DFT results

antiperovskite Ca3SnO [#221], (111) biaxial strain, ε = -0.75%; hybrid DFT (HSE06); theoretical direct band gap: 0.369 eV; strain energy: 1.191 meV per atom; ⟨σ_∥⟩ (tension positive): -1.147 GPa